First-principles data

PET-MAD-S 1.6 (machine-learned potential) predicts that tetragonal calcium dihydride (CaH2) (P4_2/mnm, No. 136) has a shear modulus (Hill average) of 21.55 GPa, a Young's modulus (Hill average) of 53.65 GPa, an elastic constant C11 of 42.29 GPa, an elastic constant C12 of 30.50 GPa, an elastic constant C13 of 20.68 GPa and an elastic constant C33 of 98.97 GPa.